| Crystal | Symmetry | System | Functional | Remark | Result |
|---|---|---|---|---|---|
| As3Mg2PSi2 | No. 5 | - | r2SCAN meta-GGA | - | √⟨u_a²⟩ of As at 298 K 0.098 Å; root mean square displacement (RMSD) of As along the crystallographic b axis at 298 K 0.089 Å; r.m.s. amplitude of thermal vibration of As along the c-axis at T = 298 K 0.089 Å; √⟨u_a²⟩ of P at 298 K 0.087 Å; root mean square displacement (RMSD) of P along the crystallographic b axis at 298 K 0.087 Å; r.m.s. amplitude of thermal vibration of P along the c-axis at T = 298 K 0.089 Å |
| Mn-Rh-Sn compound MnRh6Sn | No. 123 | - | r²SCAN + SOC | - | magnetocrystalline anisotropy constant 0.10 MJ/m³; MCA energy 0.075 meV per magnetic atom |
| Sr2ScTiO6 (strontium scandium titanium oxide) | No. 12 | - | r2SCAN meta-GGA | - | spin-wave stiffness coefficient 660 meV Å²; exchange stiffness 2.1 pJ/m |
| Ra2PtAmO6 (radium platinum americium oxide) | No. 225 | - | r2SCAN meta-GGA | - | theoretical energy band gap 0.28 eV |
| Nb-Ir-Au compound Nb2Ir2Au | No. 127 | 197Au nuclear gamma resonance (NGR) spectrum | r2SCAN meta-GGA | - | ΔEQ(Au) 1.37 mm/s; Vzz(Au) 12.9 ×10²¹ V/m²; ηQ(Au) 0.00 |
| double perovskite barium indium niobate | - | O vacancy defect | r²SCAN with HSE06 band edges | further charges may be stable | 300 K emission peak width (FWHM) for capture of a VBM hole by the 0 charge state 0.68 eV |
| BiCuPtS3 | P212121 | Gd on Bi's site, in the growth that favours it most | r²SCAN with HSE06 band edges | - | E_form at the VBM (q = 0) 0.69 eV |
| monoclinic lanthanum orthotantalate | - | Ta vacancy defect | HSE06 hybrid DFT | - | (3+/2+) CTL above the VBM 1.26 eV |
| MnAsF2 | P21/m | - | r²SCAN+U+rVV10 | - | a-axis hole effective mass 0.34 mₑ; b-axis hole mass mh,b 2.9 mₑ |
| Ba-Pt-Cu-Zn compound Ba4PtCuZn2 | No. 38 | - | r²SCAN+rVV10 | - | cell volume per atom 36.5 Å3/atom |
| VNi3 on α-Ga2O3(0001) | - | - | r²SCAN with HSE06 band edges | this method failed its lab check | electron barrier height 0.81 eV |
| Sr5Ca3Te8 | R-3m | - | r²SCAN+rVV10 and r²SCAN | - | electron polaron effective mass 0.53 mₑ |
| N2OSrW | No. 1 | C incorporated on the O sublattice, Wyckoff position 1a (0.25, 0.75, 0.27) | r²SCAN with HSE06 band edges | - | luminescence peak if a centre of charge -2 captures a hole radiatively 0.44 eV |
| LuO6PoRa2 | No. 225 | - | r2SCAN meta-GGA | - | Vzz(Po) 0.01 ×10²¹ V/m² |
| SiGe3 channel with an a-Ti0.9Y0.1O1.95 dielectric | - | - | r²SCAN with hybrid band edges | a learned potential made the glass; this method failed its lab check | conduction band discontinuity (insulator relative to the semiconductor) 1.003 eV |
| Hf-Ir-Ga compound HfIr3Ga2 | No. 123 | - | r2SCAN meta-GGA | - | Vzz(Hf) -9.69 ×10²¹ V/m²; size of the Hf NMR quadrupolar coupling CQ 789 MHz; highest NQR transition frequency for Hf 169 MHz |
| C14 Ru2Sc | - | neutral Sc vacancy defect, under scandium-rich conditions | r2SCAN meta-GGA | - | defect formation energy without geometry optimisation 4.48 eV |
| Cr-Ni-Pt compound CrNiPt | No. 44 | - | r2SCAN meta-GGA | - | Vzz(Pt) -7.88 ×10²¹ V/m²; ηQ(Pt) 0.64 |
| LaFe2B6 (lanthanum iron boride) | No. 71 | - | r²SCAN + SOC | - | magnetocrystalline anisotropy constant 0.33 MJ/m³; MCA energy 0.086 meV per magnetic atom |
| Sr-Ir-Al compound SrIrAl4 | No. 63 | - | r2SCAN meta-GGA | - | size of the Ir NMR quadrupolar coupling CQ 136 MHz; highest NQR transition frequency for Ir 75.1 MHz |
| CrSSe | No. 187 | - | r²SCAN + SOC | - | orbital moment μL of Se with magnetisation parallel to [120] 0.005 Bohr magnetons |
| GdAuSe2 (gadolinium gold selenide) | No. 113 | - | r2SCAN meta-GGA | - | size of the Au NMR quadrupolar coupling CQ 136 MHz; highest NQR transition frequency for Au 67.8 MHz |
| Ba-Au-In-Sn compound Ba2AuIn3Sn4 | No. 115 | - | r2SCAN meta-GGA | - | size of the Au NMR quadrupolar coupling CQ 69.9 MHz; highest NQR transition frequency for Au 34.9 MHz |
| Ba3CdIrO6 (barium cadmium iridium oxide) | No. 167 | - | r2SCAN meta-GGA | - | absolute local spin moment on Ir including SOC 0.13 Bohr magnetons; net spin moment with SOC 0.27 μB per formula unit |